DFT results

We ran r2SCAN+rVV10 on a shorted capacitor of wurtzite Al0.67Sc0.33N (0001) on Pt(111) and under W(110) (8 cation planes thick, ordered alloy with zigzag chains of the rarer cation, fcc Pt and bcc W strained to fit the film, abrupt single-domain model, polarized away from the top interface, planes counted from the interface that the polarization points away from) (remark: not checked against measurements; an electrode reconstructed) and found that its out-of-plane polar cation-anion offset in cation plane 1 is 0.56 Å, its out-of-plane polar cation-anion offset in cation plane 2 is 0.54 Å, its out-of-plane polar cation-anion offset in cation plane 3 is 0.54 Å, its out-of-plane polar cation-anion offset in cation plane 4 is 0.54 Å, its out-of-plane polar cation-anion offset in cation plane 5 is 0.54 Å and its out-of-plane polar cation-anion offset in cation plane 6 is 0.54 Å.

We ran r2SCAN+rVV10 on a zero-bias junction of w-Al0.67Sc0.33N(0001) with Ti-terminated TiN(111) on both sides (8 cation planes thick, ordered alloy with zigzag chains of the rarer cation, rock-salt TiN strained to fit the film, abrupt single-domain model, polarized from bottom to top, with one added H atom in the layer of cation plane 6 from the bottom, one per 55 Å², neutral cell, planes counted from the interface that the polarization points away from) (remark: not checked against measurements; the electrode is strained by up to 5.6%) and found that its out-of-plane polar cation-anion offset in cation plane 1 is 0.60 Å, its out-of-plane polar cation-anion offset in cation plane 2 is 0.49 Å, its out-of-plane polar cation-anion offset in cation plane 3 is 0.49 Å, its out-of-plane polar cation-anion offset in cation plane 4 is 0.50 Å, its out-of-plane polar cation-anion offset in cation plane 5 is 0.49 Å and its out-of-plane polar cation-anion offset in cation plane 6 is 0.59 Å.

When the Rh(001)/P4mm-PbTiO3(001)/Rh(001) junction in short circuit (16 cation planes thick, ending in TiO2 below and PbO above, fcc Rh strained to fit the film, abrupt single-domain model, polarized away from the top interface, planes counted from the interface that the polarization points away from) is calculated with r2SCAN+rVV10 (remark: not checked against measurements), the out-of-plane polar cation-anion offset in cation plane 1 is 0.38 Å, the out-of-plane polar cation-anion offset in cation plane 2 is 0.20 Å, the out-of-plane polar cation-anion offset in cation plane 3 is 0.31 Å, the out-of-plane polar cation-anion offset in cation plane 4 is 0.23 Å, the out-of-plane polar cation-anion offset in cation plane 5 is 0.30 Å and the out-of-plane polar cation-anion offset in cation plane 6 is 0.24 Å.

We ran r2SCAN+rVV10 on a zero-bias junction of w-Al0.67Sc0.33N(0001) with Ta-terminated TaN(111) on both sides (8 cation planes thick, ordered alloy with zigzag chains of the rarer cation, rock-salt TaN strained to fit the film, abrupt single-domain model, polarized from bottom to top, with one N moved from the film's outermost layer into the electrode at the top interface, one per 55 Å², neutral cell, planes counted from the interface that the polarization points away from) (remark: not checked against measurements; the electrode is strained by up to 5.4%; an electrode reconstructed; the defect may be spread over several sites) and found that its out-of-plane polar cation-anion offset in cation plane 1 is 0.47 Å, its out-of-plane polar cation-anion offset in cation plane 2 is 0.49 Å, its out-of-plane polar cation-anion offset in cation plane 3 is 0.49 Å, its out-of-plane polar cation-anion offset in cation plane 4 is 0.49 Å, its out-of-plane polar cation-anion offset in cation plane 5 is 0.49 Å and its out-of-plane polar cation-anion offset in cation plane 6 is 0.49 Å.

We ran r2SCAN+rVV10 on a wurtzite Al0.67Sc0.33N(0001) film sandwiched between two W(110) electrodes under short-circuit boundary conditions (8 cation planes thick, ordered alloy with zigzag chains of the rarer cation, bcc W strained to fit the film, abrupt single-domain model, with 1 N added for each outermost cation at its top interface, polarized away from the top interface, planes counted from the interface that the polarization points away from) (remark: not checked against measurements; an electrode reconstructed) and found that its out-of-plane polar cation-anion offset in cation plane 1 is 0.43 Å, its out-of-plane polar cation-anion offset in cation plane 2 is 0.46 Å, its out-of-plane polar cation-anion offset in cation plane 3 is 0.46 Å, its out-of-plane polar cation-anion offset in cation plane 4 is 0.46 Å, its out-of-plane polar cation-anion offset in cation plane 5 is 0.46 Å and its out-of-plane polar cation-anion offset in cation plane 6 is 0.46 Å.

When a shorted capacitor of polar (Pca21) Hf0.5Zr0.5O2 (111) between Ir(111) electrodes (6 cation planes thick, ordered alloy, fcc Ir strained to fit the film, abrupt single-domain model, polarization counted from cubic fluorite, with 1/2 O added and 1/2 H added for each outermost cation at its top interface, polarized away from the top interface, planes counted from the interface that the polarization points away from) is calculated with r2SCAN+rVV10 (remark: not checked against measurements), the out-of-plane polar cation-anion offset in cation plane 1 is 0.17 Å, the out-of-plane polar cation-anion offset in cation plane 2 is 0.15 Å, the out-of-plane polar cation-anion offset in cation plane 3 is 0.16 Å, the out-of-plane polar cation-anion offset in cation plane 4 is 0.16 Å, the out-of-plane polar cation-anion offset in cation plane 5 is 0.15 Å and the out-of-plane polar cation-anion offset in cation plane 6 is 0.22 Å.